Within PBEsol, rhombohedral BaAl2B2O7 [R32] is found to have a volume of 14.8 Å³/atom. Within PBEsol, the orthorhombic InGaAlSb3 (100) surface [Imm2] (4.4 Å thick) is found to have an electron affinity of 3.94 eV. trigonal ZrSnSSe3 [P3m1] (with -1% equibiaxial strain applied parallel to (0001)) was studied in PBE+D3(BJ), where its lattice constant a equals 3.722 Å and its lattice constant c equals 12.05 Å. the monoclinic IrCo (001) surface [C2/m] (17.3 Å thick) was studied in PBEsol, where its work function equals 5.25 eV.